As measured, SiO2 (amorphous) has an ionisation energy of 9.4 eV. At the HSE06@PBE level, a (100)-oriented surface of rutile-type silicon dioxide (6.4 Å film) shows a valence band maximum below the vacuum level of 10.09 eV.
At the HSE06@PBE level, an isolated sheet of ReAg$_2$Cl$_6$ (rhenium silver chloride) [R$\bar{3}$] (1 layer) shows a valence band maximum below the vacuum level of 7.29 eV.
At the r2SCAN+D3(BJ) level, a (11$\bar{2}$0)-oriented surface of Ga$_2$GeTe [R3m] (4.2 Å film) shows a valence band maximum below the vacuum level of 5.22 eV.
At the PBE+D3(BJ) level, an isolated sheet of MoSSe [P3m1] (2 layers) shows a valence band maximum below the vacuum level of 5.80 eV.
At the HSE06@PBE level, a (11$\bar{2}$0)-oriented surface of MgZnTe$_2$ (magnesium zinc telluride) [P3m1] (4.4 Å film) shows a valence band maximum below the vacuum level of 6.35 eV.
At the MS2 level, the (110) surface of BC2N [P2221] (12.8 Å film) shows a valence band maximum below the vacuum level of 5.60 eV.
At the PBE level, a (100)-oriented surface of InGaTe$_5$ (indium gallium telluride) [I$\bar{4}$] (7.9 Å film) shows a valence band maximum below the vacuum level of 4.77 eV.
At the PBEsol level, a (11$\bar{2}$0)-oriented surface of Sn$_2$GeSi [R3m] (6.4 Å film, hydrogen-capped) shows a valence band maximum below the vacuum level of 4.73 eV.
At the LDA level, the (001) surface of Mg4ZnO5 [Immm] (22.1 Å film) shows a valence band maximum below the vacuum level of 4.89 eV.
According to RPBE, a (10$\bar{1}$0)-oriented surface of wurtzite indium(III) nitride (9.3 Å film) has a valence band maximum below the vacuum level of 4.90 eV.
At the HSE06 level, an isolated sheet of 1T-hafnium disulphide (4 layers) shows a valence band maximum below the vacuum level of 6.86 eV.
At the HSEsol level, the (11-20) surface of Mg3ZnO4 [R-3m] (7.5 Å film) shows a valence band maximum below the vacuum level of 5.68 eV.
In the lab, the (110) surface of GaAs (F-43m) shows an ionisation energy of 5.49 eV ((110) face, photothreshold). According to PBE, a (110)-oriented surface of ZB gallium(III) arsenide (10.2 Å film) has a valence band maximum below the vacuum level of 4.93 eV.
According to PBE0@PBE, a (110)-oriented surface of cubic boron arsenide [F$\bar{4}$3m] (13.5 Å film) has a valence band maximum below the vacuum level of 5.79 eV.
At the PBEsol level, the (001) surface of NaReO4 [I41/a] (5.8 Å film) shows a valence band maximum below the vacuum level of 7.98 eV.
At the LDA level, an isolated sheet of GeSb$_2$Se$_4$ [R3m] (1 layer) (remark: doubtful) shows a valence band maximum below the vacuum level of 4.98 eV.